Simulation summary

Compound & Symmetry & System & Method & Remark & Result \\
\hline
amorphous SiO₂ surface at a coverage of 4.1 OH per nm² & - & F atom (in a molecule with no bond to the surface; bonded to H; accepting an H bond from O, donating an H bond to O) of intact adsorbed HF, θ = 0.69 nm⁻² & r2SCAN+rVV10 & one small patch, and a learned potential made the glass; the surface is metastable, as it has a lower form & bond length d(F-H) 0.96 Å; length of the hydrogen bond accepted from oxygen, measured between H and the acceptor 1.70 Å; donated H-bond length (H···O) 1.59 Å; vertical distance above the highest heavy atom of the adsorbate-free surface -0.6 Å \\
the aqueous equilibrium [Cu(H2O)4]⁺ + HS⁻ ⇌ [Cu(HS)(H2O)] + 3 H2O & - & ligand, in any protonation state: sulfide & r2SCAN-D4/SMD//B3LYP-D4 with no outer waters & the same calculation in ωB97M-V/SMD missed its lab check; the method's mean absolute error on like measurements is 8.8 log units & log10 of the complex formation constant at 25 °C 21.7 \\
Ti(CH3CH(CH2)CH3)F3 adsorbed on Al-terminated γ-TiAl(110) & - & - & RPBE//rev-vdW-DF2 & the same calculation in rev-vdW-DF2 missed its lab check & formation energy relative to Ti(s), CH₄(g), HF(g) and H₂(g) -2.27 eV \\
clean Ru(0001) surface & - & intact adsorbed TaF5, θ = 0.99 nm⁻² & r2SCAN on r2SCAN+rVV10 geometries & - & work function of the adsorbate-covered surface 5.81 eV \\
N3 Ta4 & I4/mmm & ruthenium incorporated on the nitrogen sublattice (Ru_N), ordered alloy, lowest of the nonequivalent sites, rich conditions capped by the pure elements or the onset of spontaneous vacancies, other compounds excluded & optB86b-vdW on r2SCAN geometries & not checked against measurements & dissolution energy of Ru from bulk Ru (Ta-rich) 5.63 eV; dissolution energy of Ru from bulk Ru (N-rich) 6.68 eV \\
non-crystalline In-Zn oxide of metal composition In:Zn = 1:1 & - & Zn atom (bonded to 4 O; 3.22 Å from the defect) at interstitial H (charge -1; as H on metal; nearest metals Zn at 1.7 Å, In at 1.9 Å, Zn at 2.5 Å, Zn at 3.2 Å and In at 3.3 Å) & DFT (r2SCAN) & such values missed their lab check; a learned potential made the glass; usually not the lowest form at this charge & ⁶⁷Zn C_Q 31.7 MHz; asymmetry parameter η of the electric field gradient tensor 0.20 \\
bare Cu(100) surface & - & ordered monolayer of the thiol C8H18S (R-SH → RS* + ½ H2, R = octyl), surface density 5.26 molecules per nm², 2 in each cell & optB88-vdW on rev-vdW-DF2 geometries & this kind of calculation missed its lab check; without the metal adatoms that real thiolates bind; such changes were mostly too negative; noisy by about 0.05 eV & WF shift vs. uncoated substrate -1.69 eV \\
substitutional defect Br_S in an unsupported 2H-WS₂ sheet one monolayer thick & - & - & hybrid DFT (HSE06) & such sites, shapes and spins missed their lab check & net spin magnetic moment (q = +1) 0.0 μB; nearest-neighbour Br–W distance in charge state +1 2.59 Å; Bader net charge on bromine in charge state +1 -0.38 e; net spin magnetic moment (q = 0) 1 μB; nearest-neighbour Br–W distance in charge state 0 2.62 Å; Bader net charge on bromine in charge state 0 -0.42 e \\
(Al, V) co-doped monoclinic HfO₂ (P21/c) with 6.25% Al and 6.25% V on the cation sites & - & unstressed, disorder represented by a single Hf₂₈Al₂V₂O₆₄ quasirandom cell & DFT (LDA) & not checked against measurements & computed E_gap (counting any defect levels) 1.60 eV \\
As dangling bond (back-bonded to two Ga) near the Al₂O₃/As-terminated GaAs(001) interface & - & 0.7 Å into the GaAs from interface 1, the upper As-terminated (001) face of GaAs against Al2O3, total charge 0, reaction: As• + H2 → As-H + H & r2SCAN + harmonic transition-state theory & one path at one site in one model; a route with other bond changes is lower; the released atom ends up bonded, not free; only H's modes are counted; no tunnelling; not checked against measurements & hydrogen/deuterium rate ratio of the forward reaction at 125 °C 3.8; hydrogen/deuterium rate ratio of the forward reaction at 400 °C 2.6 \\
elementary step BH₂N(C(CH₃)(NCH₃))(CH₃)* → BH₂* + Me-amd* on the (111) surface of rhodium & - & Me-amd: N,N'-dimethylacetamidinate & harmonic transition-state theory on RPBE//rev-vdW-DF2 & - & log10 of the forward rate coefficient in s⁻¹ at 200 °C 5.4; log10 of the forward rate coefficient in s⁻¹ at 300 °C 6.8; log10 of the forward rate coefficient in s⁻¹ at 400 °C 7.9; log10 of the reverse rate constant in s⁻¹ at 300 °C, per site at unit coverages 7.2; log10 of the reaction probability per incident gas molecule at 300 °C -4.4 \\
an O vacancy near the interface of amorphous Al2O3 on amorphous InGaZnO4 & - & 0.7 Å into the amorphous InGaZnO4 from interface 2 & HISS & one site in one model; one charge is only metastable; the glass itself may hold the carrier; a lower structure may be missing; the same calculation in HSE06 missed its lab check & defect level (+2/0) above E_V of a-InGaZnO₄ 3.62 eV \\
fluorosilicate glass (SiOF) with 7% F (modelled as Si36F8O68) & - & reaction Si-F + HF → Si-F + HF of one molecule with one Si-F bond, at one 1.58 Å bond picked for a low transition state, with the attacked Si bonded to F at 1.58, O at 1.60, O at 1.61 and O at 1.61 Å, and the leaving F to Si at 1.58 Å, the 2nd of 2 such & rev-vdW-DF2 on r2SCAN+rVV10 geometries & not checked against measurements; the glass is a bond-switching model & energy of the pre-reaction complex relative to the gas-phase molecule and the bare glass -0.38 eV \\
NH₂/NH-terminated amorphous Si₃N₄ (4.3 NH₂/nm², 4.3 NH/nm²) & - & reaction [C5H9O2]* + HfCl4 → Cl* + [C5H9O2]HfCl3 at a full inhibitor layer of pivalic acid (bound by tBuCOOH + NH2* → C5H9O2* + NH3; 3.4 per nm²), less one molecule per cell,, 10 Pa gas pressure, 1.16 nm² cell & transition-state theory on r2SCAN+rVV10 & not checked against measurements; an unconfirmed saddle; its edge-sharing tetrahedra may be unusually reactive; one patch of a glass that a learned potential made; the slab has a lower form; with estimated vibrations & log10 of the net rate per site in s⁻¹ at 150 °C, for this reaction in the absence of competing ones -10.6; log10 of the net rate per site in s⁻¹ at 250 °C, for this reaction in the absence of competing ones -7.4; log10 of the net rate per site in s⁻¹ at 350 °C, for this reaction in the absence of competing ones -6.4 \\
gas-phase dissociation Zr(NEt2)4 → Zr(NEt2)3 + NEt2 & - & - & r2SCAN-D4//ωB97X-D3(BJ) & not checked against measurements & bond cleavage energy at 0 K 3.46 eV \\
t-Hf₀.₅Zr₀.₅O₂:Al (P42/nmc) with 6.25% Al on the cation sublattice and 1.56% charge-compensating V_O on the O sublattice & - & on a (111) polar-phase template at +2% epitaxial strain, in its own energetically favored orientation, one Hf₁₅Zr₁₅Al₂O₆₃ quasirandom configuration & HSE06 on r2SCAN+rVV10 geometries & not checked against measurements; the tetragonal cell is distorted, and is tetragonal only on average & highest occupied level relative to that of the polar Pca2_1 film, aligned at the anions -0.10 eV; ΔE_CBM vs polar Pca21 film (anion alignment) 0.46 eV \\
HexSH adsorbed on Si(100)-(2×1), with one OH and one H on each dimer, and every OH on the same side of the row & - & adsorbed as the whole molecule, 0.85 per square nanometre & r2SCAN+rVV10 & not checked against measurements & adsorption energy E_ads (negative = exothermic) -0.75 eV \\
gas-phase dissociative ionization e⁻ + SiCl3(Me-amd) → SiCl3⁺ + Me-amd + 2 e⁻ & - & Me-amd: N,N'-dimethylacetamidinato & r2SCAN-D4//ωB97X-D3(BJ) & not checked against measurements & thermodynamic energy threshold E_thr at 0 K 11.96 eV \\
gas-phase cleavage of the parent ion In(O)H⁺ into the fragment ion InH⁺ and atomic O & - & - & ωB97M-V//ωB97X-D3(BJ) & not checked against measurements & dissociation energy (T = 0 K) 2.38 eV \\
amorphous In-Zn oxide (In:Zn = 1:2) & - & In atom (bonded to 5 O; 3.09 Å from the defect) at interstitial H (charge +1; as a hydroxyl; nearest metals Zn at 2.4 Å, Zn at 2.6 Å, Zn at 2.6 Å, Zn at 2.6 Å and Zn at 2.7 Å) & HSE06 on r2SCAN geometries & such values missed their lab check, which had only other elements; a learned potential made the glass; the structure isn't a minimum in HSE06 & ¹¹⁵In nuclear quadrupole coupling constant (C_Q) 174 MHz \\
NF3 adsorbed on Ge(100)-(2×1), with one Cl on each dimer atom & - & coverage 0.78 per nm², reacted: split into NF2 (on Ge) and F (on Ge), 1 F-N bond opened & r2SCAN+rVV10 & not checked against measurements; other products may be lower & E_ads for reactive adsorption from the gas phase (negative if exothermic) -1.43 eV \\
P-doped amorphous SiO2 (PSG) with eight Si atoms for every P atom (simulation cell Si₃₂P₄O₇₄) & - & one Kr atom, guest at the saddle point, in the migration bottleneck of one glass model, centred 2.84 Å from the nearest atom before gas insertion, tightest contact Kr to O 3.00 Å & r2SCAN+rVV10 & the glass is a bond-switching model; bonds of the glass change; the gas only turns or shifts at the saddle; counted from a lower form of the glass & q_Bader(Kr) 0.02 e; maximum atomic displacement of the glass 1.59 Å; glass strain energy 1.26 eV \\
hydroxylated (0001) surface of α-Al₂O₃ at a bridging OH coverage of 15.3 nm⁻² & - & band of the bend of OH bonded to two Al (the lower in wavenumber of 2 such; one mode per cell) at the reacting site before the step O-H* + SiH3(NSi2H6) → O-SiH3* + disilazane, in-plane cell area of 1.4 nm² & rev-vdW-DF2 & such values missed their lab check in r2SCAN+rVV10; less sure, as it couples to atoms that were held & harmonic frequency 763 1/cm \\
pair of neutral Li and Fe atoms in vacuum & - & energetically lowest electronic state obtained & scalar-relativistic r2SCAN & - & E_HOMO at R = 0.7 Å -3.42 eV; E_HOMO at R = 0.8 Å -3.38 eV; E_HOMO at R = 0.9 Å -3.38 eV; E_HOMO at R = 1 Å -3.33 eV; E_HOMO at R = 1.1 Å -4.47 eV; E_HOMO at R = 1.2 Å -4.73 eV \\